Compound, Symmetry, Case, Functional, Remark, Result
nitrided SiO₂ on Si₀.₇₅Ge₀.₂₅(110) biaxially strained to Si, -, O atom (bonded to 2 Si at 1.61 to 1.68 Å with an angle of 148°; 3.4 Å from the defect's centre; 0.5 Å into the amorphous SiO2 from the interface) at a Si dangling bond (backed by two Si and one Ge) (charge -1; 0.6 Å into the Si0.75Ge0.25 from the interface) in a stack, HSE06 ΔSCF, atoms' shifts narrowly missed their lab check; one small model of the interface, O 1s binding energy shift relative to the average inside the defect-free amorphous SiO₂ -1.25 eV
magnesia, -, "Ti–H complex (Ti_Mg–Hᵢ), charge -1, spin 1, about C3v symmetry, nucleus: O with 5 Mg at 1.95 to 2.25 Å, 1 H at 2.10 Å and 1 Ti at 2.24 Å, 2.24 Å from the atom with the most spin, mean of 3 alike", HSE06, -, isotropic hyperfine parameter a for ¹⁷O 1.10 MHz; anisotropic part b of the ¹⁷O hyperfine interaction (A∥ = a_iso + 2b) 1.69 MHz; ¹⁷O quadrupole coupling constant 1.30 MHz; EFG asymmetry parameter η 0.29; Voronoi spin population of the atom 0.041 electrons; local p-channel spin population (PAW-sphere projection) 0.012 electrons
monoclinic BiSbTe₃, "P2/m, monoclinic", "As incorporated on the Te sublattice (AsTe), ordered-alloy host, defect on the 2n Wyckoff position with 1 Sb and 2 Bi neighbours (mean distance 3.04 Å)", HSE06, -, "closest arsenic–antimony distance, charge state -1 2.73 angstrom; Δr(As) from the lattice site, q = -1 0.04 angstrom"
gaseous TiH(CH3)2Cp, -, -, ωB97X-D3(BJ), -, permanent electric dipole moment (μ) 1.58 D
"Ca- and Nb-codoped o-HfO₂ (Pca2₁), Ca at 6.25% and Nb at 12.5% of the cation sublattice", -, "zero external stress, single Hf₂₆Nb₄Ca₂O₆₄ SQS cell, concerted ferroelectric switching by O migration across the cation layers via Pbcm", r²SCAN+rVV10, not checked against measurements, polarization reversal barrier 147.1 meV per formula unit; E_reversed − E_initial (dopants fixed in place) 2.3 meV per formula unit; Ps = ΔP/2 along the c axis 69.3 μC cm⁻²
Pd in place of one Ti atom 0.2 Å below the TiN(100) surface, -, -, BEEF-vdW on rescaled rev-vdW-DF2 geometries, the same calculation in rev-vdW-DF2 missed its lab check on pure metals, Pd_Ti defect formation energy with chemical potentials from solid Pd and solid Ti 4.46 eV; segregation energy E_seg with respect to the same type of site at a depth of 4.2 Å (negative if this site is favoured) -1.59 eV
reaction SiH3CH3* → CH3* + SiH3* on Si-terminated IrSi(011) (axes b < a < c) precovered with 4.4 PF3 per nm², -, simulation cell of 1.57 nm² in the surface plane, harmonic transition-state theory on RPBE//rev-vdW-DF2, -, "log10 of the reactive uptake coefficient at 300 °C, excluding site blocking by the layer -31.7"
amorphous Ta₂O₅ bearing 4.7 OH groups per square nanometer, -, "C atom (in C4H12N2Ti; bonded to 3 H and N; one of 4 alike) of the adsorbed product of the step O-H* + O-Ti(NMe2)3* → (O)2Ti(NMe2)2* + HNMe2 (earlier: Ti(NMe2)4 binds at O-H and loses NMe2 as HNMe2), surface coverage 0.79 nm⁻²", HSE06 ΔSCF on r²SCAN+rVV10 geometries, "not checked against measurements; one small patch, and a learned potential made the glass; the surface is metastable, as it has a lower form; the product may have lower forms", "core-level C 1s binding-energy shift relative to C bonded to 3 H and N in gaseous Ti(NMe2)4, a mean over 8 such atoms -0.84 eV"
a 4-layer stack of GaSe in AbbA BccB CbbC BccB stacking, -, "sites lettered from the bottom, anions in capitals", LDA, not checked against measurements, valence band maximum with respect to the top-surface vacuum level -5.355 eV; CB edge position vs. top vacuum level -4.143 eV
a-Ga-Zn-O (cation ratio Ga:Zn = 1:1), -, "O atom (bonded to 2 Ga and 2 Zn at 1.88 to 2.16 Å), quenched sample no. 3, free of defects", LAK on r²SCAN geometries, such values missed their lab check; a learned potential made the glass, C_Q (e²qQ/h) of ¹⁷O 1.91 MHz
"Ge dangling bond with mixed back-bonding (two Si, one Ge) near SiO₂-covered relaxed Si₀.₅Ge₀.₅(001)", -, "0.5 Å into the Si0.5Ge0.5 from interface 2, total charge 0, reaction: Ge• + HCl → Ge-Cl + H", LC-ωPBE, "one path at one site in one model; a route with other bond changes is lower; the released atom ends up bonded, not free; not checked against measurements", apparent reaction barrier measured from the isolated neutral dangling bond and gaseous HCl 1.90 eV
SiO₂(101) surface (α-cristobalite) bearing 4.9 OH/nm² as single silanols, -, "reaction O-SiHMe2* + O3 → O-SiHMe(OOOMe)* (oxidant's insertion; following O-H* + SiH2Me2 → O-SiHMe2* + H2; the grafted Si is bonded to one O of the surface), 1.63 nm² slab cell", ωB97M-V//r²SCAN+rVV10, not checked against measurements; a lower path may exist; a spin crossing wasn't calculated; one determinant describes ozone poorly; other bonds change too, forward reaction barrier from the adsorbed state 1.27 eV; ETS relative to separated reactants 0.94 eV; ΔE‡_rev 4.27 eV; effective energy barrier (largest climb from any state to any later state on the path) 1.27 eV